Computed values

Crystal & Space group & Case & Theory & Remark & Result \\
\hline
amorphous Ga-Zn oxide (Ga:Zn = 1:1) & - & O atom (of a hydroxyl; neighbours Ga at 1.85 Å (which has 4 O), Zn at 1.97 Å (4 O); H at 0.984 Å; 0.98 Å from the defect) at interstitial H (charge +1; as a hydroxyl; nearest metals Ga at 2.4 Å, Zn at 2.5 Å, Ga at 2.6 Å, Zn at 3.1 Å and Zn at 3.1 Å) & r2SCAN with half a core hole & such values missed their lab check; a learned potential made the glass; includes a lasting rearrangement of the glass & shift of the onset of the O K-edge absorption (relative to the same atom without the defect) 1.22 eV; shift of the centroid of the O K-edge absorption (relative to the same atom without the defect) 1.23 eV \\
α-cristobalite SiO$_2$(101) with a single-silanol density of 4.9 nm⁻² & - & reaction La-O-H* + GaMe3 → La-O-GaMe2* + CH4 (next cycle's ligand exchange; following O-H* + LaCp3 → O-La(C5H5)2* + CpH and then O-La(C5H5)2* + H2O → O-La(C5H5)(OH)* + CpH and then O-La(C5H5)(OH)* + H2O → O-La(OH)2* + CpH; the grafted La is bonded to two O and two OH of the surface), 1.63 nm² cell & transition-state theory on HSE06-D3(BJ)//r2SCAN+rVV10 & r2SCAN+rVV10 missed its lab check on barriers; the starting surface has a lower form & log10 of the rate of crossing the barrier in s⁻¹ (from the gas at 1 Torr, per free site, 300 °C) -0.2; log10 of the rate of crossing the barrier in s⁻¹ (from the gas at 1 Torr, per free site, 400 °C) -0.1; log10 of the rate constant of crossing the barrier in s⁻¹ (from the adsorbed state, 100 °C) -4.3; log10 of the rate constant of crossing the barrier in s⁻¹ (from the adsorbed state, 200 °C) -0.6; log10 of the rate constant of crossing the barrier in s⁻¹ (from the adsorbed state, 300 °C) 1.7; log10 of the rate constant of crossing the barrier in s⁻¹ (from the adsorbed state, 400 °C) 3.4 \\
tetragonal germanium oxide & - & Zn dopant on a Ge site, charge +1, spin 3/2, about C2h symmetry, nucleus: O with 3 Ge at 1.88 to 1.90 Å, 4.8 Å from the atom with the most spin, mean of 2 alike & r2SCAN on HSE06 geometries & in a test radical the isotropic part was over 25% off the all-electron value & isotropic ¹⁷O hyperfine coupling a -1.07 MHz; axial ¹⁷O hyperfine coupling b (A∥ = a + 2b) -0.95 MHz \\
amorphous Si$_2$N$_2$O surface with 1.7 NH$_2$/nm², 3.4 OH/nm² and 3.4 NH/nm² & - & etch step (*NH)2(*O)Si(OH) + HF(g) + H2O(g) → (*NH)2(*O)SiF + H2O(g) + H2O(g) (HF replacing OH, with H2O as the proton's relay), at the Si that starts bonded to O at 1.62, O at 1.66, N at 1.70 and N at 1.73 Å, whose 1.62 Å bond breaks, 1.18 nm² cell & transition-state theory on rev-vdW-DF2//r2SCAN+rVV10 & r2SCAN+rVV10 missed its lab check on barriers; a higher saddle may lie on the way; its edge-sharing tetrahedra may be unusually reactive; one patch of a glass that a learned potential made; one site of one small amorphous model; the products lie above the transition state; the saddle may be that of another motion; the surface is metastable, as it has a lower form & log10 of the rate constant of crossing the barrier in s⁻¹ (from the adsorbed state, 25 °C) -11.5; log10 of the rate constant of crossing the barrier in s⁻¹ (from the adsorbed state, 250 °C) -1.7; log10 of the rate constant of crossing the barrier in s⁻¹ (from the adsorbed state, 600 °C) 3.5 \\
amorphous Ga$_2$O$_3$ & - & O atom (bonded to 3 Ga; 3.58 Å from the defect) at an O vacancy (charge +2; the missing O was bonded to 3 Ga; nearest metals Ga at 1.7 Å, Ga at 2.1 Å, Ga at 2.8 Å, Ga at 3.1 Å and Ga at 3.6 Å) & r²SCAN & not checked against measurements; a learned potential made the glass; includes a lasting rearrangement of the glass; without the cell's charged background, about 0.2 eV higher per unit of positive charge; with the core hole its sign may differ & initial-state O 1s binding-energy shift (relative to its element's mean in the defect-free film) 0.43 eV; initial-state O 1s binding-energy shift (relative to the same atom without the defect) 0.39 eV \\
hafnium dioxide & Pca2$_1$ & complex formed by an Al dopant on a Hf site and an Y dopant on a Hf site, charge -1, spin 1/2, about C1 symmetry, nucleus: O with 1 Al at 1.90 Å, 1 Hf at 2.29 Å and 1 Y at 2.56 Å, with the most spin & HSE & this charge is never the stable one; the electron may be partly the host's own & isotropic ¹⁷O hyperfine coupling a -51.7 MHz; axial ¹⁷O hyperfine coupling b (A∥ = a + 2b) -109 MHz; quadrupole coupling eQVzz/h of ¹⁷O -11.5 MHz; field-gradient asymmetry η 0.48; net spin on the atom (in its Voronoi cell) 0.708 electrons; net s spin on the atom (in its PAW sphere) 0.012 electrons \\
elementary step CH$_3$OH* → CH$_3$* + OH* over Mo(110) in the presence of 1.7 preadsorbed C$_6$H$_6$ species per nm² & - & 1.75 nm² cell & rev-vdW-DF2 & the program warned about an electronic state & C-O distance in the transition state (breaking bond) 2.11 Å; magnitude of the transition state's imaginary frequency (rigid slab) 403 cm-1; net Bader charge on the adsorbate in the transition state -0.48 e; zero-point correction to the forward barrier -0.16 eV \\
cobalt & P6$_3$/mmc & in tension along [10-10], other stresses relaxed & GGA-PBEsol & - & lowest phonon frequency (over a small supercell's wavevectors without the translations, negative if imaginary, at 10% tensile strain) 3.06 THz \\
transition state of the gas-phase oxidative addition Ir(hfac)(CO)2 + CH3OH → IrH(CH3O)(hfac)(CO)2 & - & singlet path; hfac: hexafluoroacetylacetonate & ωB97X-D3(BJ) & - & magnitude of the imaginary frequency 1388 cm-1; total Hirshfeld charge on the first reactant's atoms 0.03 e \\
amorphous In-Ga-Zn oxide (In:Ga:Zn = 1:2:1) & - & O atom (bonded to 2 In and 1 Ga at 1.82 to 2.18 Å), defect-free, quenched sample 6 & r²SCAN & such values missed their lab check; a learned potential made the glass & quadrupole coupling C_Q of ¹⁷O 5.26 MHz; field-gradient asymmetry η 0.38 \\
amorphous In-Ga-Zn oxide (In:Ga:Zn = 3:2:1) & - & O atom (neighbours Zn at 1.95 Å (which has 5 O), In at 2.02 Å (5 O), In at 2.34 Å (6 O); 1.89 Å from the defect) at an O vacancy (charge +2; the missing O was bonded to 3 In and 1 Ga; nearest metals In at 2.1 Å, In at 2.5 Å, In at 2.5 Å, Ga at 2.8 Å and Ga at 3.7 Å), 1 eV broadening, energy scale calibrated to ZnO's measured peak & LAK with a full core hole on r2SCAN geometries & such values missed their lab check; a learned potential made the glass & onset of the O K-edge absorption (where the cross-section reaches 0.25 Mb) 530.42 eV; centroid of the O K-edge absorption (over 528 to 548 eV) 538.19 eV; peak energy of the O K-edge absorption (1st of 3 peaks) 533.3 eV; peak energy of the O K-edge absorption (2nd of 3 peaks) 539.2 eV; peak energy of the O K-edge absorption (3rd of 3 peaks) 542.9 eV \\
SiH2(NHtBu)2 adsorbed on bare Si0.5Ge0.5(100), with buckled dimers (p(2×2)) & - & coverage 0.41 per nm², intact & HSE06-D3//r2SCAN+rVV10 & the same calculation in r2SCAN+rVV10 missed its lab check; one random arrangement of the alloy; at best metastable, as a reacted form is lower in r2SCAN+rVV10 & adsorption energy (negative if bound) -1.80 eV \\
alpha-aluminium oxide & R$\bar{3}$c & complex formed by a La dopant on an Al site and a H interstitial, charge 0, spin 1/2, about C1 symmetry, nucleus: La with 9 O at 2.14 to 2.89 Å and 1 H at 2.82 Å, part of the defect, 2.82 Å from the atom with the most spin & HSE & this charge is never the stable one & net spin on the atom (in its Voronoi cell) -0.003 electrons; net d spin on the atom (in its PAW sphere) -0.002 electrons; net f spin on the atom (in its PAW sphere) -0.001 electrons \\
a C dangling bond (backed by three Si) near the interface of SiO2 on the polar faces of 4H-SiC & - & 0.8 Å into the 4H-SiC from interface 2, the C face, (000-1), of 4H-SiC against SiO2, total charge 0, reaction: C-H + HCl → C-Cl + H2 & r²SCAN & one path at one site in one model; an end point may not be fully relaxed; the reactants have a lower arrangement; the products have a lower arrangement; only H's modes are counted; not checked against measurements & zero-point correction to the forward barrier (with hydrogen) -0.176 eV; zero-point correction to the forward barrier (with deuterium) -0.125 eV; zero-point correction to the reverse barrier (with hydrogen) -0.173 eV; zero-point correction to the reverse barrier (with deuterium) -0.123 eV; zero-point correction to the reaction energy (with hydrogen) -0.003 eV; zero-point correction to the reaction energy (with deuterium) -0.002 eV \\
N$_2$H$_4$ adsorbed on the Ru(10$\bar{1}$5) surface with 1.8 preadsorbed acetylacetonate ligands per nm² & - & 1.69 nm² cell, acac: acetylacetonate & RPBE//rev-vdW-DF2 & the same calculation in rev-vdW-DF2 missed its lab check on clean surfaces; the clean surface's cell may differ in width & change in adsorption energy from the clean surface (positive if weaker) -0.06 eV \\
thermal ALD of MoSi2 on Mo/Si-terminated tetragonal MoSi2(110) from Mo(N(CH3)2)4, then Si2Cl6, then H2 & - & doses: 10 Pa for 2 s then 100 Pa for 10 s then 100 Pa for 10 s, with 5 s purges & a mean-field microkinetic model on RPBE//rev-vdW-DF2 (worse than guessing on published processes) & this model missed its lab check; growth from the precursor alone may be false; the model has no sink for the precursor's carbon, so any that stays limits growth; some by-products' volatility is assumed; etching; that may be false, as this functional puts deposition too far uphill; etching may be this functional's error & net Mo growth per cycle (400 °C) -0.58 atoms/nm²; net Si growth per cycle (400 °C) -1.1 atoms/nm² \\